First-principles data

surface-fluorinated monoclinic HfO$_{2}$(001) bearing 7.6 bridging fluorine atoms per square nanometer, F atom (bonded to Hf of the surface) of reacted SiF4 (split into F3Si (on Hf and O) and F (on Hf)), coverage 0.95 × 10¹⁴ cm⁻²
functional: PBEsol ΔSCF on r2SCAN+rVV10 geometries
remark: its lab check passed, but had no case like this; one of several forms of this termination; the surface is metastable, as it has a lower form; other products may be lower
core-level F 1s binding energy (from the vacuum level of the adsorbate-free surface, calibrated to one measured line): 689.89 eV

OH- and H-passivated Si(100)-2×1 (one of each per dimer, OH lining one side of the row and H the other), F atom (bonded to Si of the surface; one of 2 alike) of reacted SF4 (split into F2S (with no bond to the surface) and 2 × F (on Si)), coverage 0.85 × 10¹⁴ cm⁻²
functional: HSE06 ΔSCF on r2SCAN+rVV10 geometries
remark: its lab check passed, but had no case like this; the surface is metastable, as it has a lower form; other products may be lower
core-level F 1s binding energy (from the vacuum level of the adsorbate-free surface, calibrated to one measured line): 690.26 eV

clean monoclinic ZrO$_{2}$($\bar{1}$11) slab, F atom (in F3S; bonded to S, and to Zr of the surface; F-S 1.81 Å, F-surface Zr 2.29 Å) of reacted SF4 (split into F3S (on O and Zr) and F (on Zr)), coverage 0.75 × 10¹⁴ cm⁻²
functional: HSE06 ΔSCF on r2SCAN+rVV10 geometries
remark: its lab check passed, but had no case like this; other products may be lower
core-level F 1s binding energy (from the vacuum level of the adsorbate-free surface, calibrated to one measured line): 690.86 eV